Simulation summary

formula; system; method; remark; bond dissociation energy at 298 K (as an enthalpy) [kJ/mol]
the gas-phase reaction Cu(OAc) → Cu + OAc; -; CCSD(T)//PBE0-D3(BJ); "not checked against measurements; the program warned about an electronic state"; 358.5
gas-phase reaction Co(MeCp)(cod) → Co(cod) + MeCp; cod: 1,5-cyclooctadiene; CCSD(T)//PBE0-D3(BJ); "not checked against measurements; the program warned about an electronic state"; 433.7